Simulation summary

bare Cu(111) slab, reaction CoCp(CO)2 → Co(C5H5)(CO)* + CO* (CoCp(CO)2 = dicarbonyl(cyclopentadienyl)cobalt) at a full inhibitor layer of acetylacetone (enol) (bound by Hacac → C5H7O2* + ½ H2; 2.7 per nm²), less one molecule per cell,, 1.48 nm² cell by optB88-vdW//r2SCAN+rVV10 (remark: not checked against measurements; the inhibitors move aside, over an unknown barrier) => reaction energy (from the separated reactants to the adsorbed products) -1.04 eV
H-terminated Si0.5Ge0.5(100)-(2×1) (one H per dimer atom), reaction Ge-H* + Ru(dmbd)(CO)3 → Ge-Ru(CO)3(dmbd·H)* (Ru(dmbd)(CO)3 = tricarbonyl(2,3-dimethylbutadiene)ruthenium), 1.22 nm² cell by ωB97M-V//r2SCAN+rVV10 (remark: not checked against measurements; one random arrangement of the alloy) => reaction energy (from the separated reactants to the adsorbed products) -0.58 eV
bare W(110) slab, reaction MoOF4 → MoF4* + O* at a full inhibitor layer of aniline (bound by aniline → C6H6N* + ½ H2; 2.7 per nm²), less one molecule per cell,, 1.48 nm² cell by optB88-vdW//r2SCAN+rVV10 (remark: not checked against measurements) => reaction energy (from the separated reactants to the adsorbed products) -4.30 eV
amorphous WO3 with 4.1 OH per nm² (a model of tungsten's native oxide), carrying the product of O-H* + MoCp2H2 → O-MoH2(C5H5)* + CpH, reaction MoH2(C5H5)* + H2 → MoH3* + CpH, 1.46 nm² cell by HSE06-D3(BJ)//r2SCAN+rVV10 (remark: not checked against measurements; one patch of a glass that a learned potential made) => reaction energy (from the separated reactants to the separated products) 1.85 eV